Relaxed structures from a DFT study of the aqueous oxidation of the Si-Si bond of SiH(OSiH3)2-SiH3 (a cluster model of silicon's native oxide) by ClO⁻; 3 further explicit waters, multistep oxidation

They can include metastable forms and fragments. Learned potentials proposed many of the starting structures.

The reactants' complex (1 Cl, 16 H, 6 O and 4 Si atoms, charge -1, singlet), relaxed in B3LYP-D4 in a continuum of water:
27
pbc="F F F"
Si -0.448 2.573 1.219
O -0.67 0.948 1.318
Si -0.707 -0.458 0.458
O -1.609 -1.491 1.405
Si -2.99 -1.489 2.296
Si -1.813 -0.236 -1.589
O 1.014 0.751 -1.175
Cl 1.061 2.125 -2.175
O 3.079 0.786 0.464
O 3.774 -1.762 -0.496
O 1.915 -1.308 -2.552
H -1.019 3.163 2.455
H 0.99 2.916 1.148
H -1.159 3.131 0.046
H 0.616 -1.109 0.425
H -2.744 -0.891 3.631
H -3.436 -2.892 2.461
H -4.052 -0.71 1.61
H -3.204 -0.771 -1.493
H -1.126 -1.016 -2.653
H -1.923 1.179 -2.022
H 2.273 0.824 -0.138
H 2.719 0.82 1.363
H 3.61 -0.901 -0.051
H 3.143 -1.736 -1.25
H 1.53 -0.517 -2.061
H 1.175 -1.926 -2.645

The products' complex (1 Cl, 16 H, 6 O and 4 Si atoms, charge -1, singlet), relaxed in B3LYP-D4 in a continuum of water:
27
pbc="F F F"
Si 2.146 -1.956 0.641
O 2.265 -0.406 0.098
Si 1.68 1.056 -0.282
O 0.359 1.406 0.622
Si -0.105 1.633 2.197
Si 1.19 0.426 -3.327
O 1.25 1.138 -1.841
Cl -0.904 -1.764 -1.367
O -2.036 1.119 -1.071
O -2.044 -1.952 1.515
O -3.611 0.367 1.158
H 0.947 -2.122 1.49
H 3.356 -2.218 1.461
H 2.127 -2.899 -0.498
H 2.723 2.054 -0.013
H 1.014 2.248 2.952
H -1.276 2.535 2.197
H -0.454 0.33 2.803
H 1.757 -0.94 -3.281
H 2.012 1.256 -4.244
H -0.202 0.41 -3.82
H -1.269 1.501 -0.609
H -1.734 0.195 -1.251
H -1.305 -1.746 2.109
H -1.642 -1.932 0.61
H -3.112 -0.451 1.375
H -3.132 0.715 0.374

An intermediate (1 Cl, 16 H, 6 O and 4 Si atoms, charge -1, singlet), relaxed in B3LYP-D4 in a continuum of water:
27
pbc="F F F"
Si 3.165 1.463 0.889
O 1.905 0.423 0.916
Si 0.299 0.216 0.488
O 0.513 -1.504 0.079
Si 1.879 -2.38 -0.158
Si -0.297 0.585 -1.783
O -0.129 2.02 0.632
Cl 0.073 2.781 2.191
O -2.872 2.08 0.304
O -3.81 -0.575 0.465
O -1.954 -2.639 -0.05
H 3.512 1.883 2.269
H 4.337 0.768 0.299
H 2.868 2.667 0.074
H -0.587 -0.101 1.635
H 2.624 -2.615 1.106
H 1.478 -3.699 -0.711
H 2.8 -1.729 -1.127
H 0.868 0.151 -2.611
H -1.438 -0.295 -2.164
H -0.649 1.961 -2.228
H -3.072 2.507 -0.543
H -1.891 2.132 0.389
H -3.402 0.312 0.366
H -3.103 -1.228 0.267
H -2.084 -2.91 -0.971
H -1.035 -2.273 -0.024
